Computed values

Au<sub>5</sub>Zn<sub>5</sub>Al<sub>2</sub> (space group R-3m, rhombohedral)
functional: r²SCAN
ratio of absorption cross-section to particle volume for a small sphere suspended in water at wavelengths of 400 to 700 nm: 11 μm²/μm³
ratio of absorption cross-section to particle volume for a small sphere suspended in water at wavelengths of 700 to 1350 nm: 2.7 μm²/μm³